Simulation summary

According to HSE06-D3(BJ)//r²SCAN+rVV10, the etch step (*Si)SiH2(OH) + H(g) → *Si• + SiH3(OH)(g) (H• breaking the last Si-Si back bond) on Si(111), with one H on each top Si atom (1.15 nm² cell) (remark: not checked against measurements) has a reaction energy (from the separated reactants to the separated products) of -0.77 eV.

According to optB88-vdW//rev-vdW-DF2, CH2N* dissociation to CH2* and N* on HfN(100) with mixed Hf/N termination (remark: not checked against measurements; the program warned about an electronic state) has a reaction energy (each species adsorbed separately) of 0.97 eV.

At the RPBE//rev-vdW-DF2 level, the reaction CH3OH* → CH2OH* + H* on Ru(10-15) (remark: not checked against measurements) shows a reaction energy (each species adsorbed separately) of -0.26 eV.

According to RPBE//rev-vdW-DF2, the surface reaction CH3C(O)2CC(C)O_ads → CH3C(O)O_ads + CC(C)O_ads over Mo(110) (remark: not checked against measurements) has a reaction energy (each species adsorbed separately) of -0.05 eV.

At the r²SCAN+rVV10//rev-vdW-DF2 level, the reaction H2* → 2 H* on Ni/Si-terminated NiSi(111) precovered with 10.4 Si per nm² (slab area 1.16 × 10⁻¹⁴ cm² per cell) (remark: not checked against measurements) shows a reaction energy (each species adsorbed separately) of -1.69 eV.

According to ωB97M-V//r²SCAN+rVV10, the reaction EtI → I* + C2H5* (EtI = iodoethane) on amorphous HfO2 with 6.7 OH per nm² (1.19 nm² cell) (remark: not checked against measurements; one patch of a glass that a learned potential made) has a reaction energy (from the separated reactants to the adsorbed products) of -1.46 eV.

According to optB88-vdW//rev-vdW-DF2, the reaction Ta(NH2)F4* → TaF4* + NH2* on N-terminated ε-TaN(10-11) (remark: this method puts whole depositions too far uphill) has a reaction energy (each species adsorbed separately) of -0.73 eV.

According to RPBE//r²SCAN+rVV10, the reaction Ta(NtBu)(NMe2)3 → Ta(NMe2)3* + NtBu* (Ta(NtBu)(NMe2)3 = (tert-butylimido)tris(dimethylamido)tantalum) on bare tungsten(110) (1.13 nm² of surface per supercell) (remark: not checked against measurements) has a reaction energy (from the separated reactants to the adsorbed products, with the surface annealed) of -1.30 eV.

At the r²SCAN+rVV10//rev-vdW-DF2 level, the reaction SiF2I* → SiFI* + F* on Si-terminated NbSi2(10-12) (remark: not checked against measurements) shows a reaction energy (each species adsorbed separately) of 0.28 eV.

According to r²SCAN+rVV10//rev-vdW-DF2, the reaction cyclo[CH(O)CH2CH2CHCHCH2CH2CH]* + O* → cyclo[CCH2CH2CH(O)CHCH2CH2CH]* + OH* on Rh(111) (remark: not checked against measurements; the slab's lower magnetic state isn't used) has a reaction energy (each species adsorbed separately) of -0.20 eV.

According to r²SCAN+rVV10, the reaction OH* + phenol → OPh* + H2O on methylated amorphous SiO2 (a model of SiOCH), with 2.8 Si-CH3 and 1.4 OH per nm² (1.45 nm² cell) (remark: not checked against measurements; one patch of a glass that a learned potential made; the slab may have a lower form) has a reaction energy (from the separated reactants to the adsorbed products) of -0.57 eV, a reaction energy (from the separated reactants to the separated products) of -0.26 eV and a desorption energy of the gaseous product of 0.31 eV.

According to rev-vdW-DF2, the elementary step Ni(cyclo[CCHCHCHCH])(ads) → Ni(ads) + cyclo[CCHCHCHCH](ads) on the Ni(111) surface (remark: this method puts whole depositions too far uphill) has a reaction energy (each species adsorbed separately) of 0.79 eV.

According to r²SCAN+rVV10, the reaction Hf(OtBu)4 → Hf(OtBu)3* + OtBu* (Hf(OtBu)4 = tetrakis(tert-butoxo)hafnium) at a full inhibitor layer of butanethiol (bound by BuSH → C4H9S* + ½ H2; 6.1 per nm²) on bare copper(111) (1.48 nm² of surface per supercell) (remark: not checked against measurements; a product has no bond to the surface, and might desorb; a surface atom is drawn up, over an unknown barrier; includes a rearrangement of the surface; the inhibitors move aside, over an unknown barrier) has a reaction energy (from the separated reactants to the adsorbed products) of 2.40 eV.

At the r²SCAN+rVV10//rev-vdW-DF2 level, the decomposition of surface-bound CHNH to surface-bound CH and NH on aluminum-terminated RuAl(100) (remark: not checked against measurements) shows a reaction energy (each species adsorbed separately) of 0.40 eV.

At the optB88-vdW//rev-vdW-DF2 level, CHNH2* → NH2* + CH* on the Al-terminated γ-TiAl (110) surface (remark: not checked against measurements) shows a reaction energy (each species adsorbed separately) of -1.44 eV.

At the RPBE//rev-vdW-DF2 level, cyclo[CCHCHCHCHCH](ads) → cyclo[CCCHCHCHCH](ads) + H(ads) on the mixed Ru/Si-terminated (110) surface of CsCl-structured RuSi (remark: not checked against measurements) shows a reaction energy (each species adsorbed separately) of 0.35 eV.

According to ωB97M-V//r²SCAN+rVV10, the reaction O-H* + SiMe3(NMe2) → O-SiMe3* + HNMe2 (SiMe3(NMe2) = (dimethylamino)trimethylsilane) on OH-terminated 4H-SiC(0001) (one OH per surface Si atom) (0.98 nm² of surface per supercell) (remark: not checked against measurements; on the hexagonally stacked one of this polytype's two terraces) has a reaction energy (from the separated reactants to the adsorbed products) of -0.88 eV, a reaction energy (from the separated reactants to the separated products) of -0.47 eV and a desorption energy of the gaseous product of 0.42 eV.

According to r²SCAN+rVV10, the reaction Cl* + H* → HCl(g) (recombinative desorption) at neighbouring atoms of two dimers in one row (Si-Cl and Ge-H) on otherwise uncovered silicon (001) surface with 2×1 periodicity (slab model with a 2.36 nm² lateral cell) (remark: not checked against measurements; the reference surface relaxed to a lower form) has a reaction energy (to the separated products) of 2.35 eV.

At the rev-vdW-DF2 level, F atom transfer from adsorbed SiF2 to the Si-terminated Mo5Si3(110) surface, leaving SiF* (remark: not checked against measurements) shows a reaction energy (each species adsorbed separately) of 0.50 eV.

At the rev-vdW-DF2//r²SCAN+rVV10 level, the reaction OH* + Hacac → acac* + H2O (Hacac = acetylacetone (enol)) on amorphous Al2O3 with 7.2 OH per nm² (1.11 nm² cell) (remark: not checked against measurements; one patch of a glass that a learned potential made; other bonds change too; the slab has a lower form) shows a reaction energy (from the separated reactants to the adsorbed products) of -0.91 eV, a reaction energy (from the separated reactants to the separated products) of -0.13 eV and a desorption energy of the gaseous product of 0.77 eV.

At the HSE06-D3(BJ)//r²SCAN+rVV10 level, the reaction N-H* + Si2Cl6 → N-SiCl3* + SiHCl3 (first ligand exchange; SiCl3 = trichlorosilyl) on β-Si3N4(0001) with 6.0 NH2 and 6.0 NH per nm² (1.50 nm² cell) (remark: not checked against measurements) shows a reaction energy (from the separated reactants to the separated products) of -1.28 eV, a reaction energy (from the separated reactants to the adsorbed products, before desorption) of -1.90 eV and a desorption energy of the gaseous product of 0.62 eV.

According to optB88-vdW//rev-vdW-DF2, the reaction Ir(hfac)(CO)2* + O* → Ir(CF3C(O)CC(CF3)O)(CO)2* + OH* on Ir(211) (hfac: hexafluoroacetylacetonate) (remark: this method puts whole depositions too far uphill) has a reaction energy (each species adsorbed separately) of 0.23 eV.

At the optB88-vdW//rev-vdW-DF2 level, F atom transfer from adsorbed AlH(CH3)F to the Al-terminated Al3Ta(110) surface, leaving AlH(CH3)* (remark: this method puts whole depositions too far uphill) shows a reaction energy (each species adsorbed separately) of 0.68 eV.

At the rev-vdW-DF2 level, the reaction CH3CH2C* → CH3CHC* + H* on Si-terminated IrSi(011) (axes b < a < c) (remark: not checked against measurements) shows a reaction energy (each species adsorbed separately) of -0.11 eV.